First-principles data

According to ωB97M-V/SMD//B3LYP-D4, Si-O bond breaking by F⁻(aq) in SiO2 modeled as a Si(OH)3-OSi(OH)3 cluster (1 M etchant, 4 more waters treated explicitly, associative channel) (remark: this method missed its lab check) has a ΔGRC relative to isolated reactants (T = 25 °C) of -9.6 kJ/mol, a ΔG of TS1 for Si-F bond formation at 25 °C with respect to the separate reactants of 18.3 kJ/mol, a G_rel of the intermediate (adduct, 25 °C, separated reactants as reference) of 2.9 kJ/mol, a ΔG‡(TS2) with respect to the separated reactants for Si–O bond scission at 25 °C of 45.9 kJ/mol and a ΔG of the product complex vs. separated reactants (25 °C) of 18.4 kJ/mol. At the r2SCAN+rVV10//rev-vdW-DF2 level, CH2CHCHCHCHCHCC(ads) → CHCHCHCC(ads) + CH2CHCH(ads) on Cu(111) (remark: the same calculation in rev-vdW-DF2 missed its lab check) shows a barrier height from the adsorbed reactant to the transition state of 1.51 eV. At the rev-vdW-DF2//r2SCAN+rVV10 level, MoCl5 adsorbed on a full inhibitor layer of trimethoxy(propyl)silane (bound by Si(nPr)(OMe)3 → SiC6H15O3* + ½ H2; 1.9 per nm²) on Ru (0001), bare (lateral cell area: 1.57 nm²) (remark: not checked against measurements; its electronic state is in doubt; the inhibitors move aside, over an unknown barrier) shows a molecular ΔE_ads (negative for binding) of -3.72 eV. According to scalar-relativistic LDA, a neutral Ni atom interacting with a neutral Sb atom in vacuum (lowest electronic state found, relative to the separated-atom limit) (remark: not checked against measurements) has an interaction energy ΔE_int at 1.3 Å of 35.24 eV, an interaction energy ΔE_int at 1.4 Å of 21.05 eV, an interaction energy ΔE_int at 1.5 Å of 11.68 eV, an interaction energy ΔE_int at 1.6 Å of 5.613 eV, an interaction energy ΔE_int at 1.8 Å of -0.667 eV and an interaction energy ΔE_int at 2 Å of -2.956 eV.